triclinic ordered BaZnSe1.5S0.5 (space group P1)
functional: r2SCAN0
remark: doubtful: it includes the strain energy of another functional's geometry
ΔE relative to the Pm configuration: 1.371 meV per atom

monoclinic ordered In0.75Ga0.25Te0.25Se0.5S0.25 (space group Cm), Cm site ordering, fraction of unlike pairs = 0%
functional: rev-vdW-DF2
ΔE relative to the Pm configuration: 14.99 meV per atom